First-principles data

r2SCAN run on ordered In0.4Ga0.6N (space group R3m, #160), neutral nitrogen monovacancy (site 1 of 5), 30-atom supercell finished: net spin moment of the cell = 0.938 μB, largest spin moment on one atom = 0.161 μB